* wurtzite AlN with Ca on 8.33% of the cation sites and V on 4.17% of the cation sites, stress-free, one quasi-random Al42Ca4V2N48 cell: r²SCAN+rVV10 (remark: this method missed its lab check) electromechanical coupling factor kt² 8.0 %
* NaCl-type GaN with Dy substituting 16.7% of the cations, stress-free, one quasi-random Ga40Dy8N48 cell: r²SCAN+rVV10 effective CN of Ga 4.4, mean bond length around Ga 2.036 angstrom, effective CN of Dy 5.7, mean bond length around Dy 2.375 angstrom, effective CN of N 4.2, mean bond length around N 2.061 angstrom
* tetragonal zirconia (space group P4_2/nmc, tetragonal), La-for-Zr substitution, with the pure elements as reservoirs: DFT-HSE06 (remark: a hybrid suits this metal reservoir poorly; not checked against measurements) defect formation energy at mid-gap 1.61 eV, q minimizing the formation energy E_f(q) at E_F = E_g/2 above the VBM -1 e, ΔE_f(q = -1) with the Fermi energy at the VBM 4.48 eV
* adsorbed HI on the silicon-terminated (210) surface of HfSi (indexed with b < c < a): rev-vdW-DF2 closest I(ads)–Hf(surf) contact 2.99 angstrom, iodine–hydrogen bond length in the adsorbate 1.67 angstrom